DFT results

tetragonal TiNb<sub>4</sub>C<sub>4</sub> (I4/m, tetragonal), neutral Nb<sub>Ti</sub>, 36-atom supercell, referenced to the pure elements
functional: GGA-PBEsol
energy of formation: 0.59 eV